SrPdAl3 (space group I4mm) by r2SCAN meta-GGA -> average net Bader charge per Sr atom 1.34 e, average net Bader charge per Pd atom -2.59 e, average net Bader charge per Al atom 0.41 e
BiLa4PSe2 (space group P2/m) by r²SCAN+rVV10 -> La 5d electron count per atom (filled states) 2.0, La 4f electron count per atom (filled states) 0.2, La 4f-band center vs. E_F (occupied states) -2.14 eV, Bi 6s electron count per atom (filled states) 1.5, Bi 6s-band center vs. E_F (occupied states) -10.81 eV, Bi 6p electron count per atom (filled states) 3.6
Ac2H2TeS (space group P-3m1) by HSE06 hybrid DFT -> calculated E_g^dir 2.80 eV, calculated E_g (with SOC) 2.55 eV, calculated spin-orbit-corrected direct band-gap energy 2.55 eV
Na2TiCl6 (space group R-3) by r²SCAN+rVV10 -> volume per atom 23.8 A^3/atom